Calculated properties

ordered Mg0.2Hg0.6Zn0.2Te in No. 160 / MACE-MPA-0+D3(BJ) (machine-learned potential) / G_Hill: 13.72 GPa / isotropic Young's modulus in the Voigt–Reuss–Hill (VRH) scheme: 37.07 GPa / elastic constant C11: 64.10 GPa / elastic constant C12: 32.45 GPa / elastic constant C13: 26.77 GPa / elastic constant C33: 71.65 GPa
SnF3 in No. 15 / WC / calculated largest energy gap near the Fermi level: 3.267 eV / calculated energy separation between the highest filled and lowest empty states: 3.267 eV